Simulation summary

Cs3RbNa2As2 (P3m1) by r²SCAN → mixing energy relative to Rb2NaAs and Cs2NaAs in the P63/mmc structure 3.453 meV/atom
CsRbNaAs (P6_3mc, #186) by r²SCAN+D3(BJ) (remark: doubtful: it includes the strain energy of another functional's geometry) → mixing energy relative to Rb2NaAs and Cs2NaAs in the P63/mmc structure 6.389 meV/atom